According to r²SCAN+rVV10, Cu4Al7NiO16 (P2/m) (far pair) (remark: doubtful: it includes the strain energy of another functional's geometry) has a pairwise interaction energy ΔE_int (positive = repulsive) of 0.574 eV. At the r2SCAN meta-GGA level, Cl(F) (7-fold site) in SrAg6F8 (No. 148) (site fraction 1/24) shows a substitution energy of 1.2 eV. At the HSE06 hybrid DFT level, Li(Ag) in PdAg3 (No. 194) (site fraction 1/18) shows a substitution energy of -0.7 eV. At the HISS+SOC level, the InGaTe3(100) surface (No. 5) (slab thickness = 19.1 Å) (remark: doubtful: the cell's symmetry or starting geometry may have kept it from a lower structure) shows a valence band maximum below the vacuum level of 5.6 eV. According to optPBE-vdW, the Sc4Pd2NiZn(11-20) surface (No. 166) (slab thickness = 6.9 Å) has a work function of 3.7 eV. At the r2SCAN meta-GGA level, neutral Va(Si) in MoIrSi (No. 62) (supercell of 24 atoms) shows a density of states within about 0.4 eV of the Fermi energy of 0.625 states/eV per atom. According to r2SCAN meta-GGA, Mg9CdAu6 (No. 162) (distant pair) has a density of states within about 0.4 eV of the Fermi energy of 0.309 states/eV per atom and a pairwise interaction energy ΔE_int (positive = repulsive) of -0.025 eV. At the r2SCAN meta-GGA level, Cd(Au) in ZrAu2Ga (No. 225) (site fraction 1/16) shows a density of states within about 0.4 eV of the Fermi energy of 0.357 states/eV per atom. At the DFT-LDA level, the Rh3Pt(0001) surface (No. 194) (slab thickness = 6.6 Å) shows a density of states within about 0.2 eV of the Fermi energy of 1.922 states/eV per atom. At the r2SCAN meta-GGA level, the Ti3Pt5(110) surface (No. 123) (slab thickness = 7.0 Å) shows a surface energy of 1.6 J/m2. According to r²SCAN+rVV10, neutral Va(Ir) in TaRu3IrCo3 (No. 115) (supercell of 32 atoms) has a density of states within about 0.4 eV of the Fermi energy of 1.189 states/eV per atom. According to r2SCAN meta-GGA, Cd substituting for Ga (3-fold site) in Ba2Sr3InGa5 (P-6m2) (1 in 20) has an a-axis lattice constant of 5.939 Å, a c-axis length of 10.72 Å, an average distance from the dopant site to its 3 nearest neighbors of 2.763 Å and a per-atom volume change ΔV/V0 of 0.951 %. According to SOGGA, Al substituting for Ni (8-fold site) in Hf2IrNi3Si4 (P-4m2) (1 in 12) has a density of states within about 0.4 eV of the Fermi energy of 0.360 states/eV per atom. At the HSE06 hybrid DFT level, neutral Sb(i) in Ga6PSb5 (No. 156) (relative to the pure elements, supercell of 36 atoms) (remark: doubtful: it includes the strain energy of another functional's geometry) shows an E_f of 1.8 eV. According to HSE06 hybrid DFT, neutral Va(O) (site 3 of 3) in SrTiVO5 (No. 15) (supercell of 32 atoms) (remark: doubtful: differences from other cells or methods may come from unequal k-meshes, smearings or other settings) has a largest atomic spin magnetic moment of 1.442 μB. At the HISS level, the (11-20) surface of RbK3Na2As2 (P3m1) (8.0 Å film) shows a valence band maximum below the vacuum level of 2.6 eV. According to MACE-MPA-0+D3(BJ) (machine-learned potential), Ag2CdSiSeTe3 (Cm) has a mean atomic volume of 29 Å^3/atom. According to r²SCAN+rVV10, neutral Va(Se) (next to 5 Pb and 1 Sn) in Pb3SnSe4 (No. 139) (relative to the pure elements, supercell of 32 atoms) has an E_f of 2.5 eV. At the r2SCAN meta-GGA level, the VRh3Ga2(110) surface (No. 123) (slab thickness = 4.0 Å) shows a work function of 4.6 eV. According to BEEF-vdW, the Ir3Co(11-20) surface (No. 166) (slab thickness = 4.0 Å) has a work function of 5.0 eV. According to HSE06 hybrid DFT, Sn(Pb) (next to 3 Se) in PbCdSeTe (No. 1) (site fraction 1/9) (remark: doubtful: it includes the strain energy of another functional's geometry) has a substitution energy of 0.2 eV. According to r2SCAN meta-GGA, P(N) (next to 6 Ta) in Ta2NbCN2 (No. 156) (site fraction 1/8) has a substitution energy of 2.8 eV. According to r²SCAN+SOC, a neutral Ta vacancy in Ta2Nb5 (C2/m) (28-atom cell) has a density of states within about 0.4 eV of the Fermi energy of 1.283 states/eV per atom. According to HSE06 hybrid DFT, Li(Ag) in Ba2AgZn3 (No. 69) (site fraction 1/4) has a density of states within about 0.4 eV of the Fermi energy of 0.647 states/eV per atom.